Calculated properties

(101) Nb$_{4}$GaGe surface (space group P4/mcc), 4.0 Å film / r²SCAN / mean nearest-neighbour distance 2.542 Å / geometric slab thickness excluding atomic radii 2.756 Å / minimum distance between any two atoms 2.456 Å
(100) InAl$_{4}$P$_{5}$ surface (space group I$\bar{4}$), 8.8 Å film / HSE / electron affinity 4.95 eV
Y$_{6}$SbP$_{2}$S$_{3}$ (space group C2/m) / MACE-MPA-0 (machine-learned potential) / compression modulus 76 GPa
BaGa$_{2}$Al$_{4}$ (space group Cmmm) / GGA-PBEsol / atomic volume 20.6 Å^3/atom
MgY2F8 (space group C2/m), (010) surface, 10.5 Å film / HISS (remark: doubtful: it includes the strain energy of another functional's geometry) / surface energy σ 0.69 J/m2
Mn₂AuN(112̄0) surface (space group R3̄m, rhombohedral), thickness t = 8.6 Å / r²SCAN / net magnetization 1.51 Bohr magnetons per atom
(010) Cs$_{2}$In$_{2}$As$_{2}$O surface (space group C2/m), 6.5 Å film / HSEsol / electron affinity 2.76 eV
Sr$_{3}$AgIn, slab model of the (001) surface, about 11 Å thick ({110} on the underlying tetragonal axes), with Sn for the outermost In / GGA-PBEsol (remark: doubtful) / electronic DOS in a window of about ±0.2 eV centered on the Fermi energy 0.746 states/eV per atom
ScI3 (space group R-3), sheet, 3 layers / vdW-DF2 / electron affinity 4.43 eV
Sr$_{2}$Ag$_{2}$In (space group C2/c) / PET-MAD-S 1.6 (machine-learned potential) / atomic volume 28.5 Å^3/atom
(110) Pb$_{4}$CdS$_{5}$ surface (space group I4), 19.4 Å film / r2SCAN+rVV10+SOC / ionization potential (IP) 4.72 eV
Li$_{2}$Ba$_{2}$PSb (space group P$\bar{6}$m2), neutral antimony antisite on the phosphorus site, 24-atom cell / r²SCAN / calculated largest spacing between adjacent energy levels near the Fermi level 1.028 eV / calculated energy gap between occupied and unoccupied states 1.028 eV